First-principles data

orthorhombic CsEuI$_3$ (Pnma)
functional: PBE
density: 4.36 g/cm³
energy above competing phases: -11 meV/atom
cohesive energy: 2.94 eV/atom

tetragonal GdPt$_2$BeSi (I4mm)
functional: PBE
density: 11.91 g/cm³
energy above competing phases: 29 meV/atom
cohesive energy: 5.57 eV/atom
states at Fermi level: 0.42 per eV per atom

orthorhombic LiMg$_2$InTe$_4$ (Pmn2$_1$)
functional: r²SCAN+rVV10
density: 4.26 g/cm³
energy above competing phases: 5 meV/atom
cohesive energy: 3.12 eV/atom

CsNbBr6 (F-43m)
functional: r²SCAN+rVV10
density: 3.97 g/cm³
energy above competing phases: 34 meV/atom
cohesive energy: 3.35 eV/atom